Task: estimate the r2SCAN result for TlFe(CO3)2 (R-3, no. 148).
Answer: maximum on-site magnetic moment 3.95 μB, net magnetization 0.00 T and energy advantage of parallel spin alignment over the best alternative arrangement -29 meV per magnetic atom

Task: estimate the r2SCAN+rVV10 result for Rb2BrF (R-3m, no. 166).
Answer: total magnetic moment per atom 0.00 μB/atom